Ru in P6₃/mmc, interstitial nitrogen atom paired with a substitutional phosphorus atom on the ruthenium site, 96-site supercell, 3.50 Å apart, sharing 1 host neighbour, N beside 6 Ru
functional: DFT (r2SCAN)
relaxation volume difference ΔΩ_rel (pair minus sum of isolated defects): 0.1 Å³
max. displacement of a matrix atom: 0.18 angstrom
q_Bader(N): -1.09 e
d_min(N-Ru): 1.98 angstrom
q_Bader(P): -0.33 e
d_min(P-Ru): 2.52 angstrom